Computed values

Crystal  Space group  Method  Density of states within about 0.4 eV of the Fermi level [states/eV per atom]  Energy of mixing from ScGe and YGe in the Cmcm structure [meV/atom]
monoclinic YSc3Ge4  Cm  AM05  0.519  22.88